Calculated properties

Formula	System	Method	Remark	Result
polar orthorhombic ZrO₂ (space group Pca2_1) with 6.25% of the cations replaced by V and 3.12% of the anions replaced by N	stress-free, one Zr₃₀V₂O₆₂N₂ SQS, homogeneous ferroelectric reversal along the tetragonal-mediated path	LDA	the same calculation in r2SCAN+rVV10 missed its lab check; real films switch at far lower fields	intrinsic Ec from the steepest slope of the path (forward) 12.5 MV/cm; intrinsic coercive field for backward switching, from the steepest slope of the energy path 12.8 MV/cm
indium zinc oxide (amorphous, 1 In per 2 Zn)	Zn atom (neighbours O at 1.98, 1.99 and 2.01 Å; H at 1.76 Å; nearest metal Zn at 2.96 Å; 1.76 Å from the defect) at an O vacancy holding two H (charge +2; as one H on metal and a hydroxyl; the missing O was bonded to 1 In and 3 Zn; nearest metals Zn at 1.9 Å, Zn at 2.0 Å, In at 2.2 Å, Zn at 2.2 Å and Zn at 2.8 Å)	LAK ΔSCF on r2SCAN geometries	not checked against measurements; a learned potential made the glass; without the cell's charged background, about 0.2 eV higher per unit of positive charge	EB(Zn 2p) − ⟨EB(Zn 2p, defect-free film)⟩ 0.61 eV
gaseous InCpMe2	name: (cyclopentadienyl)dimethylindium	G0W0@ωB97X-D3(BJ)//ωB97X-D3(BJ)	not checked against measurements	IE of occupied level 2, numbered from the top with degenerate levels merged 9.6 eV; IE of occupied level 3, numbered from the top with degenerate levels merged 11.2 eV; IE of occupied level 4, numbered from the top with degenerate levels merged 12.7 eV; IE of occupied level 5, numbered from the top with degenerate levels merged 13.2 eV; IE of occupied level 6, numbered from the top with degenerate levels merged 13.8 eV; IE of occupied level 7, numbered from the top with degenerate levels merged 14.0 eV
silicon-rich amorphous SiN:H containing 13 at.% hydrogen (modeled as Si₅₂N₅₆H₁₆)	reaction Si-H + NH3 → Si-NH2 + H2 of one molecule with one Si-H bond, at one 1.49 Å bond picked for a low product, with the attacked Si bonded to 1 H, 2 N and 1 Si, and the leaving H to 1 Si	r2SCAN+rVV10	this method missed its lab check on reaction energies; the glass is a bond-switching model	final-state energy relative to the free reactant molecule and pristine glass (by-product in the gas phase, negative if exoergic) -0.86 eV
CHCHCCC(ads) → CHCHC(ads) + C2(ads) on η2-phase CuAl(001), Al/Cu-terminated, Miller indices referred to axes b < c < a	-	RPBE//rev-vdW-DF2	the surface itself rearranges	barrier height from the adsorbed reactant to the transition state 1.82 eV
gas-phase ligand-exchange reaction WH(O)Cl₃ + BH₃ → WH₂(O)Cl₂ + BH₂Cl	-	r2SCAN-D4//ωB97X-D3(BJ)	not checked against measurements	molar reaction enthalpy ΔrH at T = 298 K -19.5 kJ mol⁻¹
indium gallium oxide (amorphous, 3 In per 1 Ga)	In atom (bonded to 5 O and 1 H; to 5 O without the defect; 2.38 Å from the defect) at two interstitial H from a split H2 (charge 0; as one H on metal and a hydroxyl; the metals nearest to either H are In at 1.9 Å, In at 2.4 Å, Ga at 2.4 Å, In at 2.5 Å and In at 2.9 Å)	HSE06 on r2SCAN geometries	such values missed their lab check, which had only other elements; a learned potential made the glass	¹¹⁵In quadrupolar coupling constant C_Q 264 MHz
otherwise clean (110)-oriented AlSb surface	reaction C2H5* → H* + C2H4(g) (β-hydride elimination; the group's β H atom goes to a surface Sb atom that is bonded to its site) at two bonded surface atoms (Al-C2H5 and bare Sb), cell cross-section 1.61 nm² parallel to the surface	HSE06-D3(BJ)//r2SCAN+rVV10	not checked against measurements	ΔE_rxn (separated products) 2.19 eV; E_rxn, adsorbed final state, no desorption 1.40 eV; ΔE_des of the gaseous product 0.79 eV